Calculated properties

A Ga atom (neighbours O at 1.82, 1.86 and 1.88 Å; H at 1.55 Å; nearest metal Ga at 3.14 Å; 1.55 Å from the defect) at an O vacancy holding one H (charge +1; as H on metal; the missing O was bonded to 3 Ga; nearest metals Ga at 1.8 Å, Ga at 2.3 Å, Ga at 3.1 Å, Zn at 3.1 Å and Ga at 3.5 Å) in amorphous Ga-Zn mixed oxide with a molar Ga-to-Zn ratio of 5:1 was studied in LAK ΔSCF on r2SCAN geometries (remark: not checked against measurements; a learned potential made the glass; without the cell's charged background, about 0.2 eV higher per unit of positive charge), where its Ga 2p core-level binding energy shift relative to the Ga average in the defect-free film equals 0.17 eV.
Within HSE06 ΔSCF on r2SCAN geometries, a Ga atom (with a share of the trapped electrons; neighbours O at 1.88, 1.91 and 1.93 Å; nearest metal In at 2.63 Å; 2.63 Å from the defect) at interstitial H (charge -1; as a hydroxyl; nearest metals Ga at 2.5 Å, Ga at 2.5 Å, Ga at 2.6 Å, Ga at 2.6 Å and Ga at 2.9 Å) in amorphous In-Ga mixed oxide with a molar In-to-Ga ratio of 1:5 (remark: not checked against measurements; a learned potential made the glass; metals trap two of the electrons, and in HSE06 such forms are almost never as stable as charge +1; includes a lasting rearrangement of the glass; without the cell's charged background, about 0.2 eV higher per unit of positive charge) is found to have a Ga 2p core-level binding energy shift relative to the Ga average in the defect-free film of -0.43 eV.
A Ga atom (bonded to 3 N at 1.93 to 1.99 Å and 1 O at 1.96 Å; bonded to the added O; 0.8 Å into the GaN from the interface at the Ga face (0001) of GaN) at a Ga dangling bond (backed by three N) with added O (charge -1; 0.2 Å into the GaN from the interface at the Ga face (0001) of GaN) in a stack of SiO2 on the polar faces of GaN was studied in r2SCAN ΔSCF on HSE06 geometries (remark: atoms' shifts narrowly missed their lab check; one small model of the interface), where its change in the same atom's Ga 2p binding energy on introducing the defect equals 0.07 eV.
A Ga atom (with a share of the trapped electrons; neighbours O at 1.88, 1.94, 1.98 and 2.15 Å; nearest metal In at 2.59 Å; 2.0 Å from the defect) at an O vacancy holding one H (charge -1; as H on metal; the missing O was bonded to 1 In, 1 Ga and 2 Zn; nearest metals Zn at 1.9 Å, Zn at 2.0 Å, Ga at 2.0 Å, In at 2.2 Å and Zn at 2.8 Å) in amorphous In-Ga-Zn oxide (In:Ga:Zn = 1:3:6) was studied in r2SCAN ΔSCF (remark: not checked against measurements; a learned potential made the glass; it may ionize in a larger cell; metals trap two of the electrons, and in HSE06 such forms are almost never as stable as charge +1; without the cell's charged background, about 0.2 eV higher per unit of positive charge), where its Ga 2p core-level binding energy shift relative to the Ga average in the defect-free film equals -0.77 eV.
Within LAK ΔSCF on r2SCAN geometries, a Ga atom (neighbours O at 1.86, 1.93, 2.05 and 2.11 Å; H at 1.56 Å; nearest metal Ga at 3.02 Å; 1.56 Å from the defect) at an O vacancy holding one H (charge -1; as H on metal; the missing O was bonded to 1 In and 2 Ga; nearest metals Ga at 1.6 Å, In at 1.7 Å, Ga at 2.1 Å, Ga at 3.2 Å and Ga at 3.8 Å) in amorphous In-Ga mixed oxide with a molar In-to-Ga ratio of 1:2 (remark: not checked against measurements; a learned potential made the glass; metals trap two of the electrons, and in HSE06 such forms are almost never as stable as charge +1; without the cell's charged background, about 0.2 eV higher per unit of positive charge) is found to have a Ga 2p core-level binding energy shift relative to the Ga average in the defect-free film of -0.44 eV.
A Ga atom (neighbours O at 1.81, 1.83, 1.87 and 1.88 Å; nearest metal In at 2.93 Å; 3.88 Å from the defect) at interstitial H (charge +1; as a hydroxyl; nearest metals Ga at 2.3 Å, Ga at 2.6 Å, In at 2.6 Å, In at 3.0 Å and Ga at 3.0 Å) in amorphous In-Ga-Zn oxide (In:Ga:Zn = 2:3:1) was studied in r2SCAN ΔSCF (remark: not checked against measurements; a learned potential made the glass; without the cell's charged background, about 0.2 eV higher per unit of positive charge), where its Ga 2p core-level binding energy shift relative to the Ga average in the defect-free film equals -0.03 eV.
A Ga atom (with a share of the trapped electrons; neighbours O at 1.85, 1.90 and 1.92 Å; nearest metal Ga at 2.44 Å; 1.75 Å from the defect) at an O vacancy (charge 0; the missing O was bonded to 1 In and 2 Ga; nearest metals Ga at 1.6 Å, Ga at 1.8 Å, In at 2.5 Å, Ga at 3.0 Å and Zn at 3.2 Å) in non-crystalline In–Ga–Zn oxide with [In]:[Ga]:[Zn] = 1:3:2 was studied in r2SCAN ΔSCF (remark: not checked against measurements; a learned potential made the glass), where its Ga 2p core-level binding energy shift relative to the Ga average in the defect-free film equals -0.49 eV.
Within HSE06 ΔSCF on r2SCAN geometries, a Ga atom (with a share of the trapped electrons; neighbours O at 1.83 and 1.95 Å; H at 2.14 Å; nearest metal In at 2.68 Å; 2.06 Å from the defect) at an O vacancy holding one H (charge -1; as H on metal; the missing O was bonded to 3 Ga; nearest metals Ga at 1.5 Å, Ga at 2.1 Å, Ga at 2.4 Å, Ga at 3.7 Å and Ga at 3.8 Å) in non-crystalline In–Ga–Zn oxide with [In]:[Ga]:[Zn] = 1:4:1 (remark: not checked against measurements; a learned potential made the glass; metals trap two of the electrons, and in HSE06 such forms are almost never as stable as charge +1; without the cell's charged background, about 0.2 eV higher per unit of positive charge) is found to have a Ga 2p core-level binding energy shift relative to the Ga average in the defect-free film of -0.36 eV.
A metal with a share of the trapped electrons at an O vacancy (charge 0) in non-crystalline In–Ga–Zn oxide with [In]:[Ga]:[Zn] = 2:1:2 was studied in LAK ΔSCF on r2SCAN geometries (remark: not checked against measurements; a learned potential made the glass; some sites may ionize in a larger cell; some sites include a lasting rearrangement of the glass), where its Ga 2p core-level shift (CLS) averaged over 16 Ga sites and referenced to the mean Ga binding energy in the defect-free film equals -0.32 eV, its min. ΔBE(Ga 2p) (16 Ga sites, vs. mean Ga BE of the defect-free film) equals -0.96 eV, its Ga 2p core-level binding energy shift relative to the Ga average in the defect-free film (maximum over 16 sites where the atom is Ga) equals 0.13 eV, its intersite spread in the chemical shift of the Ga 2p photoelectron binding energy (1σ, restricted to the 16 sites where that atom is Ga) equals 0.29 eV and its ΔE_B(Ga 2p) relative to the Ga average in the defect-free film (mean of the 13 sites coordinated to 3 O) equals -0.36 eV.
Within r2SCAN ΔSCF on HSE06 geometries, a Ga atom (bonded to 3 N at 1.89 to 1.90 Å; 2.1 Å from the defect's centre; 0.9 Å into the GaN from the interface at the Ga face (0001) of GaN) at an N vacancy with added H (charge +2; 1.4 Å into the GaN from the interface at the Ga face (0001) of GaN) in a stack of pseudomorphic Al0.25Ga0.75N/GaN(0001) (remark: atoms' shifts narrowly missed their lab check; one small model of the interface; the alloy is an ordered stand-in; the passivant doesn't stay bonded at the defect) is found to have a Ga 2p BE shift (reference: mean line position inside defect-free GaN) of 1.38 eV.
Sn on Ga's site next to a vacancy of As in zinc-blende GaAs in F-43m (charge +2, atom: Ga with 3 As at 2.40 Å, 2.9 Å from the defect) was studied in r2SCAN ΔSCF (remark: such values missed their lab check, which had only other elements; one k-point can split like atoms by about 0.3 eV), where its ΔE_B(Ga 2p) relative to the perfect crystal equals 0.89 eV, its initial-state term of ΔE_B(Ga 2p) (defective minus perfect crystal) equals 0.98 eV and its core-hole screening component of the gallium 2p XPS chemical shift vs. the defect-free crystal equals -0.09 eV.
A Ga atom (with a share of the trapped electrons; neighbours O at 1.87, 1.90 and 1.92 Å; nearest metal Zn at 2.32 Å; 4.51 Å from the defect) at interstitial H (charge -1; as a hydroxyl; nearest metals Zn at 2.3 Å, Zn at 2.4 Å, Ga at 2.6 Å, Zn at 2.9 Å and Ga at 2.9 Å) in amorphous Ga-Zn mixed oxide with a molar Ga-to-Zn ratio of 1:1 was studied in LAK ΔSCF on r2SCAN geometries (remark: not checked against measurements; a learned potential made the glass; metals trap two of the electrons; includes a lasting rearrangement of the glass; without the cell's charged background, about 0.2 eV higher per unit of positive charge), where its Ga 2p core-level binding energy shift relative to the Ga average in the defect-free film equals -0.48 eV.
Within LAK ΔSCF on r2SCAN geometries, a Ga atom (neighbours O at 1.82, 1.83, 1.85 and 1.85 Å; nearest metal Zn at 2.99 Å) in non-crystalline In–Ga–Zn oxide with [In]:[Ga]:[Zn] = 1:1:2 (no defects, quench #8) (remark: not checked against measurements; a learned potential made the glass) is found to have a Ga 2p core-level binding energy shift relative to the Ga average in the defect-free film of -0.30 eV.
A Ga atom (with a share of the trapped electrons; neighbours O at 1.91, 1.96 and 2.05 Å; nearest metal Zn at 2.49 Å; 1.65 Å from the defect) at an O vacancy holding one H (charge -1; as H on metal; the missing O was bonded to 1 Ga and 2 Zn; nearest metals Zn at 1.6 Å, Ga at 1.6 Å, Zn at 2.6 Å, Zn at 2.7 Å and Zn at 3.4 Å) in non-crystalline In–Ga–Zn oxide with [In]:[Ga]:[Zn] = 2:1:1 was studied in r2SCAN ΔSCF (remark: not checked against measurements; a learned potential made the glass; it may ionize in a larger cell; metals trap two of the electrons, and in HSE06 such forms are almost never as stable as charge +1; without the cell's charged background, about 0.2 eV higher per unit of positive charge), where its Ga 2p core-level binding energy shift relative to the Ga average in the defect-free film equals -0.39 eV.
Within r2SCAN ΔSCF on HSE06 geometries, a Ga atom (bonded to 1 O at 2.08 Å and 2 As at 2.62 to 2.66 Å; 0.0 Å from the defect's centre; 0.1 Å into the GaAs from the interface) at a Ga dangling bond (backed by two As and one O) (charge -1; 0.1 Å into the GaAs from the interface) in a stack of Al2O3 on gallium-terminated (001) GaAs (remark: atoms' shifts narrowly missed their lab check; one small model of the interface) is found to have a Ga 2p BE shift (reference: mean line position inside defect-free GaAs) of -1.06 eV.
A Ga atom (neighbours O at 1.80, 1.81, 1.83 and 1.84 Å; nearest metal Zn at 2.99 Å) in non-crystalline In–Ga–Zn oxide with [In]:[Ga]:[Zn] = 1:1:4 (no defects, quench #5) was studied in HSE06 ΔSCF on r2SCAN geometries (remark: not checked against measurements; a learned potential made the glass), where its Ga 2p core-level binding energy shift relative to the Ga average in the defect-free film equals -0.32 eV.
A Ga atom (with a share of the trapped electrons; neighbours O at 1.90, 1.94 and 1.99 Å; nearest metal Zn at 2.68 Å; 1.66 Å from the defect) at an O vacancy holding one H (charge -1; as H on metal; the missing O was bonded to 1 In, 1 Ga and 2 Zn; nearest metals Zn at 1.6 Å, Ga at 1.7 Å, Zn at 2.0 Å, In at 2.6 Å and Zn at 3.2 Å) in non-crystalline In–Ga–Zn oxide with [In]:[Ga]:[Zn] = 4:2:3 was studied in r2SCAN ΔSCF (remark: not checked against measurements; a learned potential made the glass; it may ionize in a larger cell; metals trap two of the electrons, and in HSE06 such forms are almost never as stable as charge +1; without the cell's charged background, about 0.2 eV higher per unit of positive charge), where its Ga 2p core-level binding energy shift relative to the Ga average in the defect-free film equals -0.54 eV.
A Ga atom (bonded to 5 O at 1.81 to 2.21 Å; 3.7 Å from the defect's centre; 0.9 Å into the amorphous InGaZnO4 from the interface) at C on O's site with added H (charge +7; 4.6 Å into the amorphous InGaZnO4 from the interface) in a stack of amorphous Al2O3 on amorphous InGaZnO4 was studied in r2SCAN ΔSCF on HSE06 geometries (remark: atoms' shifts narrowly missed their lab check; one small model of the interface; includes a wider rearrangement of the stack; an unsure alignment; atoms move off their sites), where its change in the same atom's Ga 2p binding energy on introducing the defect equals 1.80 eV.
A Ga atom (bonded to 3 N at 1.99 to 2.05 Å; 1.8 Å from the defect's centre; 0.6 Å into the GaN from the interface at the Ga face (0001) of GaN) at an O vacancy (charge 0; 1.1 Å into the amorphous Al2O3 from the interface at the Ga face (0001) of GaN) in a stack of GaN(0001)–Al2O3 interface structure was studied in HSE06 ΔSCF (remark: atoms' shifts narrowly missed their lab check; one small model of the interface; the glass has partly ordered), where its change in the same atom's Ga 2p binding energy on introducing the defect equals -0.59 eV.
A Li interstitial complexed with a S atom occupying an O lattice site in β-Ga2O3 (charge +1, on the O site with 3 Ga at 1.84 to 1.94 Å, atom: Ga with 3 O at 1.82 to 1.85 Å and 1 S at 2.17 Å, 2.2 Å from the defect) was studied in PBEsol ΔSCF on r2SCAN geometries (remark: such values missed their lab check, which had only other elements), where its Ga 2p binding energy shift with respect to the corresponding site in the pristine bulk equals 0.36 eV and its Ga 2p core-level shift with respect to the site-averaged pristine bulk value equals 0.43 eV.
Within LAK ΔSCF on r2SCAN geometries, a Ga atom (neighbours O at 1.85, 1.85, 2.03 and 2.12 Å; H at 1.66 Å; nearest metal In at 3.04 Å; 1.66 Å from the defect) at an O vacancy holding two H (charge +2; as one H on metal and a hydroxyl; the missing O was bonded to 3 In and 1 Ga; nearest metals Ga at 1.8 Å, In at 2.2 Å, In at 2.5 Å, In at 2.8 Å and In at 3.6 Å) in non-crystalline In–Ga–Zn oxide with [In]:[Ga]:[Zn] = 10:1:1 (remark: not checked against measurements; a learned potential made the glass; includes a lasting rearrangement of the glass; without the cell's charged background, about 0.2 eV higher per unit of positive charge) is found to have a Ga 2p core-level binding energy shift relative to the Ga average in the defect-free film of 0.14 eV.
Within HSE06 ΔSCF, a Ga atom (bonded to 4 O at 1.84 to 1.87 Å; 2.4 Å from the defect's centre; 2.3 Å into the amorphous InGa3Zn2O8 from the interface) at an O vacancy with added H (charge +3; 4.2 Å into the amorphous InGa3Zn2O8 from the interface) in a stack of amorphous HfO2 on an amorphous InGa3Zn2O8 substrate (remark: atoms' shifts narrowly missed their lab check; one small model of the interface; includes a wider rearrangement of the stack; atoms move off their sites; the passivant doesn't stay bonded at the defect) is found to have a Ga 2p chemical shift from the average binding energy in the bulk-like region of the amorphous InGa3Zn2O8 in the absence of the defect of 1.10 eV.
A Ga atom (bonded to 4 O at 1.81 to 2.00 Å; 2.6 Å from the defect's centre; 4.6 Å into the amorphous InGaZnO4 from the interface) at a Ga vacancy with added 2 H (charge +1; 2.1 Å into the amorphous InGaZnO4 from the interface) in a stack of amorphous SiO2 on amorphous InGaZnO4 was studied in r2SCAN ΔSCF on HSE06 geometries (remark: atoms' shifts narrowly missed their lab check; one small model of the interface; includes a wider rearrangement of the stack; an unsure alignment; atoms move off their sites), where its Ga 2p chemical shift from the average binding energy in the bulk-like region of the amorphous InGaZnO4 in the absence of the defect equals 0.92 eV.
Within LAK ΔSCF on r2SCAN geometries, a Ga atom (neighbours O at 1.90, 1.91, 1.94, 1.94 and 1.94 Å; nearest metal Ga at 2.88 Å; 2.41 Å from the defect) at interstitial H (charge +1; as a hydroxyl; nearest metals Zn at 2.3 Å, Ga at 2.4 Å, Ga at 2.9 Å, Zn at 3.0 Å and Ga at 3.1 Å) in amorphous Ga-Zn mixed oxide with a molar Ga-to-Zn ratio of 2:1 (remark: not checked against measurements; a learned potential made the glass; includes a lasting rearrangement of the glass; without the cell's charged background, about 0.2 eV higher per unit of positive charge) is found to have a Ga 2p core-level binding energy shift relative to the Ga average in the defect-free film of 0.12 eV.